First-principles data

PBEsol predicts that the (001) surface of FeB-type TiSi (space group Pnma) (7.4 Å film) has an average nearest-neighbour interatomic distance of 2.442 angstrom, a height difference between the highest and lowest nuclei in the film of 6.572 angstrom and a closest atom–atom distance of 2.355 angstrom.
PBEsol predicts that Si4GeC3 (space group P3m1, trigonal) has an E_f of 0.06 eV/atom.
r²SCAN+rVV10 gives In3AlSc2N6 (space group C2/m, monoclinic) a calculated E_g of 2.76 eV.
LDA predicts that ordered Al1.5In0.5O3 (space group R3, rhombohedral) has a bulk modulus B of 228 GPa.
WC predicts that a (0001) film of CdSnO3 (about 15 Å thick (on the ordered crystal's own axes), with Zn for the outermost Cd) has an E_vac − E_VBM of 7.08 eV.
PBE predicts that VNbS4 (space group P-6m2) has a density of states within about 0.4 eV of the Fermi energy of 0.539 states/eV per atom, a spin polarization near the Fermi level of -11.95 % and a largest on-site spin moment of 1.179 μB.
PBEsol predicts that L11 PtCo(11-20) surface (8.0 Å thick film) has an average nearest-neighbour interatomic distance of 2.505 angstrom, a height difference between the highest and lowest nuclei in the film of 6.629 angstrom and a closest atom–atom distance of 2.415 angstrom.
LDA gives the (11-20) surface of YAgF4 (space group R-3m) (4.0 Å film) (remark: doubtful: it includes the strain energy of another functional's geometry) an E_surf of 0.53 J/m^2.